When a neutral Th vacancy (next to 4 Ga and 8 Si) in ThGaSi (I-4m2) (30-atom cell) is calculated with r2SCAN+D3(BJ), the density of electronic states g(E) within roughly 0.4 eV on either side of the Fermi level is 0.556 states/eV per atom.